DFT results

Within DFT-PBEsol, the (100) surface plane of TaMnPt2 (I4/mmm) (3.9-Å-thick slab) is found to have an avg. NN distance r_NN of 2.667 angstrom, a slab thickness between the outermost nuclei of 2.445 angstrom and a shortest interatomic distance of 2.641 angstrom. The (001) surface plane of Te (Pm-3m) (6.5-Å-thick slab) was studied in DFT-r2SCAN, where its avg. NN distance r_NN equals 3.187 angstrom, its slab thickness between the outermost nuclei equals 3.218 angstrom and its shortest interatomic distance equals 3.187 angstrom. The (11-20) surface plane of Ir2CoZn (R3m) (8.1-Å-thick slab) was studied in DFT-PBEsol, where its avg. NN distance r_NN equals 2.498 angstrom, its slab thickness between the outermost nuclei equals 6.906 angstrom and its shortest interatomic distance equals 2.405 angstrom. Within DFT-r2SCAN, the (001) surface of CV2 (Pbcn) (10.0 Å film) is found to have an avg. NN distance r_NN of 1.981 angstrom, a slab thickness between the outermost nuclei of 8.447 angstrom and a shortest interatomic distance of 1.949 angstrom. The (10-10) surface plane of TiCu2 (P6/mmm) (10.9-Å-thick slab) was studied in DFT-r2SCAN, where its avg. NN distance r_NN equals 2.457 angstrom, its slab thickness between the outermost nuclei equals 9.688 angstrom and its shortest interatomic distance equals 2.420 angstrom. The (100) surface of Pd8As2P (C2/m) (13.5 Å film) was studied in DFT-r2SCAN, where its avg. NN distance r_NN equals 2.413 angstrom, its slab thickness between the outermost nuclei equals 12.23 angstrom and its shortest interatomic distance equals 2.223 angstrom. Within DFT-HSE06, the (11-20) surface plane of Sr2CdO3 (P-3m1) (10.6-Å-thick slab) is found to have an avg. NN distance r_NN of 2.337 angstrom, a slab thickness between the outermost nuclei of 9.026 angstrom and a shortest interatomic distance of 2.181 angstrom. Within HSE06+D3, a two-dimensional crystal of InSb3S6 (Cmc2_1) (2-layer) is found to have an avg. NN distance r_NN of 2.447 angstrom, a thickness between the outermost atoms of 13.18 angstrom and a mean interlayer spacing ⟨d⟩ of 7.104 angstrom. Within DFT-HSE06, the (11-20) surface plane of LaScO3 (P-6m2) (8.9-Å-thick slab) is found to have an avg. NN distance r_NN of 2.111 angstrom, a slab thickness between the outermost nuclei of 8.549 angstrom and a shortest interatomic distance of 1.895 angstrom. Within DFT-r2SCAN, the (100) surface plane of Si2CGe (Fmm2) (3.5-Å-thick slab) is found to have an avg. NN distance r_NN of 1.859 angstrom, a slab thickness between the outermost nuclei of 3.342 angstrom and a shortest interatomic distance of 1.801 angstrom. Within DFT-r2SCAN, the (11-20) surface of C40 VSi2 (P6222) (9.8 Å film) is found to have an avg. NN distance r_NN of 2.455 angstrom, a slab thickness between the outermost nuclei of 8.997 angstrom and a shortest interatomic distance of 2.396 angstrom. Within DFT-r2SCAN, the (100) surface plane of Ru2NiCuAl4 (I4mm) (10.0-Å-thick slab) is found to have an avg. NN distance r_NN of 2.496 angstrom, a slab thickness between the outermost nuclei of 8.266 angstrom and a shortest interatomic distance of 2.424 angstrom. A (10-10) film of TiCr2 (about 8 Å thick, with Mn for the outermost Cr) was studied in DFT-PBEsol, where its avg. NN distance r_NN equals 2.454 angstrom, its thickness between the outermost atoms equals 6.974 angstrom and its substituent–host NN distance in the slab equals 2.368 angstrom. Within DFT-HSE06, the (110) surface plane of CsInBr3 (Fm-3m) (12.1-Å-thick slab) is found to have an avg. NN distance r_NN of 2.957 angstrom, a slab thickness between the outermost nuclei of 11.63 angstrom and a shortest interatomic distance of 2.595 angstrom. The (010) surface plane of Pd2Se3 (Pbcn) (6.5-Å-thick slab) was studied in DFT-r2SCAN, where its avg. NN distance r_NN equals 2.447 angstrom, its slab thickness between the outermost nuclei equals 5.704 angstrom and its shortest interatomic distance equals 2.425 angstrom. The (001) surface plane of Ba2AgO4 (I4/mmm) (12.9-Å-thick slab) was studied in DFT-r2SCAN, where its avg. NN distance r_NN equals 2.236 angstrom, its slab thickness between the outermost nuclei equals 10.59 angstrom and its shortest interatomic distance equals 2.030 angstrom. Within r2SCAN+D3(BJ), a two-dimensional crystal of ZrVSnSe6 (Cm) (1 layer thick) is found to have an avg. NN distance r_NN of 2.598 angstrom, a thickness between the outermost atoms of 3.265 angstrom, a lattice parameter a of 3.649 angstrom and a lattice constant b of 19.44 angstrom. The (110) surface plane of Sr2MgBi2 (Cmc2_1) (18.8-Å-thick slab) was studied in DFT-HSE06, where its avg. NN distance r_NN equals 3.072 angstrom, its slab thickness between the outermost nuclei equals 18.14 angstrom and its shortest interatomic distance equals 2.837 angstrom. A film with its surfaces parallel to the (0001) planes of Zr2CuZn6 (roughly 11 angstroms thick, using the ordered phase's crystallographic axes, outermost zinc atoms replaced by magnesium) was studied in DFT-PBEsol, where its avg. NN distance r_NN equals 2.605 angstrom, its thickness between the outermost atoms equals 9.919 angstrom and its substituent–host NN distance in the slab equals 2.628 angstrom. The (0001) surface plane of NiGeO3 (R-3) (18.2-Å-thick slab) was studied in DFT-HSE06, where its avg. NN distance r_NN equals 1.887 angstrom, its slab thickness between the outermost nuclei equals 16.82 angstrom and its shortest interatomic distance equals 1.848 angstrom. The (100) surface plane of SrMg2PtGa (I4mm) (8.7-Å-thick slab) was studied in DFT-r2SCAN, where its avg. NN distance r_NN equals 2.687 angstrom, its slab thickness between the outermost nuclei equals 6.666 angstrom and its shortest interatomic distance equals 2.419 angstrom. A film with its surfaces parallel to the (100) planes of ScGeTe (roughly 10 angstroms thick, using the ordered phase's crystallographic axes, outermost tellurium atoms replaced by selenium) was studied in DFT-PBEsol, where its avg. NN distance r_NN equals 2.697 angstrom, its thickness between the outermost atoms equals 7.868 angstrom and its substituent–host NN distance in the slab equals 2.634 angstrom. Within DFT-HSE06, the (100) surface of In2Al3Sb5 (Imm2) (8.9 Å film) is found to have an avg. NN distance r_NN of 2.690 angstrom, a slab thickness between the outermost nuclei of 7.487 angstrom and a shortest interatomic distance of 2.646 angstrom. The (110) surface plane of LaSc2Ni (P4/mmm) (9.2-Å-thick slab) was studied in DFT-r2SCAN, where its avg. NN distance r_NN equals 2.672 angstrom, its slab thickness between the outermost nuclei equals 7.071 angstrom and its shortest interatomic distance equals 2.494 angstrom. The (11-20) surface plane of YAgSe2 (P-3m1) (4.0-Å-thick slab) was studied in DFT-HSE06, where its avg. NN distance r_NN equals 2.746 angstrom, its slab thickness between the outermost nuclei equals 2.564 angstrom and its shortest interatomic distance equals 2.735 angstrom. Within DFT-HSE06, the (101) surface plane of Hg2SiS4 (I-42m) (10.1-Å-thick slab) is found to have an avg. NN distance r_NN of 2.207 angstrom, a slab thickness between the outermost nuclei of 8.690 angstrom and a shortest interatomic distance of 2.102 angstrom. The (010) surface plane of Ni2AlP (P2_1/c) (10.9-Å-thick slab) was studied in DFT-r2SCAN, where its avg. NN distance r_NN equals 2.251 angstrom, its slab thickness between the outermost nuclei equals 10.42 angstrom and its shortest interatomic distance equals 2.143 angstrom. The (11-20) surface plane of Sc2N (R-3m) (4.8-Å-thick slab) was studied in DFT-r2SCAN, where its avg. NN distance r_NN equals 2.071 angstrom, its slab thickness between the outermost nuclei equals 3.279 angstrom and its shortest interatomic distance equals 2.007 angstrom. A film with its surfaces parallel to the (001) planes of ZrNb2Mo2 (roughly 9 angstroms thick, using the ordered phase's crystallographic axes, outermost molybdenum atoms replaced by chromium) was studied in DFT-PBEsol, where its avg. NN distance r_NN equals 2.641 angstrom, its thickness between the outermost atoms equals 7.055 angstrom and its substituent–host NN distance in the slab equals 2.510 angstrom. A film with its surfaces parallel to the (110) planes of Sc2PtSn (roughly 9 angstroms thick, using the ordered phase's crystallographic axes, outermost scandium atoms replaced by hafnium) was studied in DFT-PBEsol, where its avg. NN distance r_NN equals 2.774 angstrom, its thickness between the outermost atoms equals 7.569 angstrom and its substituent–host NN distance in the slab equals 2.674 angstrom. Within DFT-r2SCAN, the (100) surface of SrHfIr2Al (I-4m2) (12.7 Å film) is found to have an avg. NN distance r_NN of 2.684 angstrom, a slab thickness between the outermost nuclei of 10.73 angstrom and a shortest interatomic distance of 2.481 angstrom. Within DFT-r2SCAN, the (10-10) surface plane of HgBi2 (P-3m1) (15.6-Å-thick slab) is found to have an avg. NN distance r_NN of 3.013 angstrom, a slab thickness between the outermost nuclei of 13.82 angstrom and a shortest interatomic distance of 2.959 angstrom.